Computed values

(100)-oriented AgF6V surface [C2/m], 7.8 Å thick film by HSEsol+SOC (remark: doubtful: it includes the strain energy of another functional's geometry) => surface energy 0.06 J/m²
NaCl-type HK, neutral K vacancy, 32-atom host supercell, K-rich regime by DFT-PBEsol => defect formation energy 3.13 eV
Fe2CoNi4 [I4/mmm], (110) surface, 3.5 Å film by PBEsol+DMFT => largest lasting moment of a d shell in the paramagnet 2.814 μB, largest instantaneous moment of a d shell 2.926 μB
Ba2GeTe5 [Cm], neutral Te interstitial, 32 atoms/cell by DFT-PBEsol => largest shift of a host atom 1.798 Å
Ga6PAs5 [C2], (100) surface, 17.9 Å film by DFT (LDA) => ionization potential 4.97 eV
AuBa2N [R-3m], As substituting for N, 1 in every 13 substituted by TM => theoretical widest gap near the Fermi level 0.640 eV, theoretical gap between filled and empty levels 0.640 eV
La2Co2Ge2N [C2/m], (010) surface, 5.9 Å film by DFT-r2SCAN => surface energy 1.50 J/m²
CHfSiZr [P4/mmm] by DFT-PBEsol => elastic constant C13 59.21 GPa, elastic constant C33 356.4 GPa, elastic constant C44 65.84 GPa, Poisson's ratio (Hill average) 0.254, longitudinal speed of sound in a polycrystal 5.910 km/s, transverse speed of sound in a polycrystal 3.393 km/s
(11-20)-oriented As4Ga4SZn surface [R3m], 7.9 Å thick film by HISS+SOC => electron affinity 3.73 eV
Hf3Se10Zr2, 2D form by WC => theoretical widest gap near the Fermi level 0.539 eV, theoretical gap between filled and empty levels 0.539 eV
beta-BeO, Au substituting for Be, 1 in every 32 substituted by r2SCAN+D3(BJ)-ATM => theoretical widest gap near the Fermi level 3.842 eV, theoretical gap between filled and empty levels 0.608 eV [experiment: undoped BeO (P63mc): band gap 10.6 eV]
Hf2In [P21/m] by DFT-PBEsol (remark: doubtful: it relaxed to a cell whose proportions differ from the given one's by over 8%) => volume 21.1 Å³ per atom
(110)-oriented Ge2Ir surface [Fm-3m], 4.2 Å thick film by r2SCAN+SOC (remark: doubtful: it includes the strain energy of another functional's geometry) => surface energy 1.08 J/m²
Ca2CrSbO6 [P21/c], (010) surface, 8.3 Å film by MACE-MPA-0 (machine-learned potential) => surface energy 1.27 J/m²
HgMgS2 [Cm] by DFT-r2SCAN => mean distance from Hg to its 4 nearest neighbours 2.569 Å
Al2Ti [Cmmm], In substituting for Ti, 1 in every 12 substituted by DFT-PBEsol => density of states within about 0.4 eV of the Fermi level 0.516 states/eV per atom
CuGa2Sc2 [C2/m] by PET-OMat-S (machine-learned potential) (remark: without LO-TO splitting) => top optical phonon 247 cm⁻¹
MnO14Sn2Sr6Ti [Amm2] by r2SCAN+rVV10 (remark: doubtful: it includes the strain energy of another functional's geometry) => energy of mixing from Sr3MnSnO7 and Sr3TiSnO7 in the I4mm structure -7.563 meV/atom
(101)-oriented BiO2Sm2 surface [I4/mmm], 11.3 Å thick film by SevenNet-0 (machine-learned potential) => surface energy 0.67 J/m²
BaBiBrCa [R-3m], neutral Ca vacancy, 32-site supercell, all Δμ = 0 relative to the elemental phases by DFT-PBEsol => defect formation energy 3.73 eV
(100)-oriented Al2Pd8Sb surface [C2/m], 13.2 Å thick film by DFT-PBEsol => density of states within about 0.2 eV of the Fermi level 0.418 states/eV per atom
OZr2 [Pnnm] by MACE-MPA-0 (machine-learned potential) (remark: doubtful: it relaxed to a cell whose proportions differ from the given one's by over 8%) => bulk modulus 179 GPa
(010)-oriented BaCs2I4 surface [C2/m], 12.7 Å thick film by HISS => theoretical smallest direct gap 4.456 eV
Al8HfSc3 [R3m] by v2-sregTM => density of states within about 0.4 eV of the Fermi level 0.488 states/eV per atom
(010)-oriented Au4CuGa2 surface [Pbam], 12.0 Å thick film by DFT-PBEsol => density of states within about 0.2 eV of the Fermi level 0.349 states/eV per atom
AsNp4P3 [Im-3m] by LDA (VWN) => net moment 1.87 μB per atom
Mg4SiGeO8 [P3m1] by DFT-HSE06 => bulk modulus 120 GPa
TiMoSn [I4/mmm], (110) surface, 6.7 Å film by DFT-PBEsol => surface energy 1.75 J/m²
BaIn2O4 [Fd-3m], neutral Ba vacancy, 28 atoms/cell by DFT-PBEsol => net spin moment of the cell 1.999 μB, largest spin moment on one atom 0.366 μB
(010)-oriented CoHfSi surface [Pnma], 5.7 Å thick film by DFT-HSE06 => theoretical band gap 0.00 eV
CuP4 [P21/c] by MACE-MPA-0 (machine-learned potential) => volume 16.6 Å³ per atom
N4Ta2Zn [Fd-3m] by DFT-PBEsol => volume 11.8 Å³ per atom